{"formula": "Br6In2Ti", "sg": "Fm-3m", "xc": "HSE06", "calculated VBM–CBM gap [eV]": 2.06}
{"formula": "AgCu2I4Li", "sg": "P-42m", "xc": "HSE06", "calculated VBM–CBM gap [eV]": 3.07}
{"formula": "dirhodium trioxide (Rh2O3)", "sg": "C2/m", "xc": "DD-r2SCANH with spin-orbit coupling", "calculated VBM–CBM gap [eV]": 2.03, "experiment": "Rh2O3 (I, R-3c): band gap 1.4 eV"}
{"formula": "AsIn2LiSe2", "sg": "I-4m2", "xc": "HSE06", "calculated VBM–CBM gap [eV]": 1.46}